First-principles data

Calculations on Cs2LiInCl6 [Fm-3m] (at 1.5 gigapascals) with PBE yield a cell parameter a of 10.27 Å, a density of 3.682 g/cm³, a ⟨dNN⟩ of 2.765 Å and a mean distance d_avg of the 6 nearest atoms from the In site of 2.543 Å.

Calculations on HfZr3O8 [Amm2] (+0.5% (010) biaxial strain) with rSCAN yield a CBM effective mass of 0.89 m₀.

Calculations on Ge4SSe3 [Pm] with rev-vdW-DF2 yield a smallest first-neighbour distance of germanium of 2.433 Å and a largest Ge–ligand distance in the first coordination shell of 2.601 Å.

With r2SCAN, we obtain for Zr2CN [Pnnm] a density of 6.877 g/cm³ and a ⟨dNN⟩ of 2.315 Å.

Calculations on TaPt3 [Pmmn] with revTPSS yield an electronic DOS in a window of about ±0.2 eV centered on the Fermi energy of 0.552 states/eV per atom.

Calculations on a two-dimensional (2D) nanosheet of molybdenum ditelluride with Stillinger-Weber (force field) yield an average in-plane Young's modulus Y2D of 80.46 N/m.

With PBE, we obtain for Cd2ZnS3 [I-4m2] a compression modulus of 58 GPa.

Calculations on copper gallium sulfide [P4/mmm] with LDA yield an electronic DOS in a window of about ±0.2 eV centered on the Fermi energy of 0.355 states/eV per atom and an average Fermi velocity of 7.297 10⁵ m/s.